Calculated properties

formula; system; theory; remark; surface-normal component of the infrared intensity per cell [km/mol]
α-cristobalite SiO2(101) surface with 4.9 single silanol groups per nm²; band of the O-H stretch of weakly hydrogen-bonded OH bonded to Si and Zr (one mode per cell) at the reacting site after the step Zr-O-H* + HfCl4 → Zr-O-HfCl3* + HCl (earlier: ZrCl4 binds at O-H and loses Cl as HCl, then H2O replaces the grafted group's Cl with OH, releasing HCl (three times)), 1.6 nm² cell; r2SCAN+rVV10; "not checked against measurements; the product may have lower forms"; 2.1